Simulation summary

Mg4CdZn3O8 (P1), v(Mg)^{0} defect (site 1 of 4), simulation box of 32 atoms / DFT-r2SCAN / computed largest eigenvalue gap in the neighborhood of the Fermi level: 1.488 eV / computed gap between the highest occupied and lowest unoccupied levels: 0.000 eV
HfTi2O6 (P1), neutral Li interstitial, 36-atom cell, from the pure elements / DFT-HSE06 / defect formation energy: -2.39 eV
Ti2SnN, thin (11-20)-oriented layer, approximately 8 Å thick, indexed in the ordered unit cell, with Si on the outermost Sn sites / DFT-HSE06 (remark: doubtful) / work function Φ: 3.54 eV
Ag2InBS4 (I-4), (100) surface, thickness t = 13.9 Å / DFT-HSE06 / computed energy gap: 2.31 eV
Cu2GeSTe2 (Imm2), (100) surface, 6.2 Å film / DFT-PBEsol / work function Φ: 4.88 eV
ordered GeS0.5Te0.5 (P21/m), (100) surface, thickness t = 5.8 Å / MACE-MPA-0 (machine-learned potential) (remark: doubtful: the cell's symmetry or starting geometry may have kept it from a lower structure) / surface energy per unit area: 0.09 J/m2
Ti3Zn2N (P4132), (001) surface, thickness t = 8.4 Å / DFT (LDA) / electronic density of states near the Fermi level (within about 0.2 eV): 1.029 states/eV per atom
CdHg2Te3 (Pmm2), I substituting for Te (site 2 of 4), 1 in 12 / r²SCAN+D4 (remark: doubtful) / substitution energy E_sub: 0.08 eV